Calculated properties

Formula & Case & Method & Remark & ¹⁷O isotropic hyperfine coupling constant [MHz] & Oxygen-17 principal hyperfine parameter A of smallest magnitude [MHz] & ¹⁷O hyperfine principal value (intermediate in magnitude) [MHz] & Oxygen-17 principal hyperfine parameter A of largest magnitude [MHz] \\
\hline
amorphous form of InGaZnO4 & O atom (neighbours Ga at 1.84 Å (which has 4 O), Zn at 1.89 Å (3 O), Zn at 2.03 Å (4 O); 3.07 Å from the defect) at interstitial H (charge 0; as H on metal; nearest metals Zn at 1.7 Å, Zn at 1.7 Å, Ga at 3.1 Å, Ga at 3.2 Å and Zn at 3.4 Å) & LAK on r²SCAN geometries & a learned potential made the glass; the structure isn't a minimum in HSE06; this form is never the stable one in HSE06 & -14.7 & -0.2 & -0.4 & -43.6 \\